Computed values

## TaSi2 (P6222), dissolved Y, rich limits set by the pure elements or spontaneous vacancies, ignoring other compounds
RPBE on r2SCAN geometries results
remark: the same calculation in r2SCAN missed its lab check; this route is in doubt
equilibrium activation energy for diffusion by the Ta vacancy mechanism, relative to its most stable site (Ta-rich limit): 8.26 eV
activation energy for Ta-vacancy-mediated diffusion at equilibrium under Si-rich conditions, referenced to the most stable site: 6.93 eV

## trigonal Ta2C (#164), Zr solute, element-rich limits at μ_i = μ_i(pure element) or where a vacancy formation energy reaches zero, other compounds neglected
PBEsol on r2SCAN geometries results
remark: the same calculation in r2SCAN missed its lab check
equilibrium activation energy for diffusion by the Ta vacancy mechanism, relative to its most stable site (Ta-rich limit): 8.82 eV
activation energy for Ta-vacancy-mediated diffusion at equilibrium under C-rich conditions, referenced to the most stable site: 7.82 eV

## TaN (P-62m), dissolved Os, rich limits set by the pure elements or spontaneous vacancies, ignoring other compounds
optB86b-vdW on r2SCAN geometries results
remark: the same calculation in r2SCAN missed its lab check; may not be converged with the cell's size; this route is in doubt
equilibrium activation energy for diffusion by the Ta vacancy mechanism, relative to its most stable site (Ta-rich limit): 6.19 eV
activation energy for Ta-vacancy-mediated diffusion at equilibrium under N-rich conditions, referenced to the most stable site: 3.51 eV

## cubic TaC (#225), K solute, element-rich limits at μ_i = μ_i(pure element) or where a vacancy formation energy reaches zero, other compounds neglected
PBEsol on r2SCAN geometries results
remark: the same calculation in r2SCAN missed its lab check
equilibrium activation energy for diffusion by the Ta vacancy mechanism, relative to its most stable site (Ta-rich limit): 8.91 eV
activation energy for Ta-vacancy-mediated diffusion at equilibrium under C-rich conditions, referenced to the most stable site: 8.48 eV